formula  space group  system  functional  remark  result
BaRh3Ga2  P6/mmm, no. 191  -  SevenNet-0 (machine-learned potential)  -  mean atomic volume 19.0 Å^3/atom
ZrVCr4  F-43m  -  MACE-MPA-0 (machine-learned potential)  -  mean atomic volume 14.0 Å^3/atom
Pb2MgSnS4  P2/m, no. 10  same cell size and shape as Pb2MgSnSe4  PBEsol  -  lowest zone-center optical phonon frequency (negative if imaginary) -65.67 cm-1
EuRhSi  P4/nmm, no. 129  -  SevenNet-0 (machine-learned potential)  -  lowest zone-center optical phonon frequency (negative if imaginary) 69.72 cm-1
InAl4P3N2  R3m, no. 160  -  PET-OMAD-S (machine-learned potential)  -  formation energy from the elements -0.42 eV atom⁻¹
In3GaAl2P6  P3m1, no. 156  -  PET-MAD-S 1.6+D3(BJ) (machine-learned potential)  -  formation energy from the elements -0.47 eV atom⁻¹
Ru2CuPtO8  Immm, no. 71  (100) plane strained biaxially by -1.5%  PBEsol  without LO-TO splitting  highest Γ-point phonon frequency 764 cm-1
Hf2Ni2GaSb  I-42d  -  PBEsol  -  formation energy from the elements -0.69 eV atom⁻¹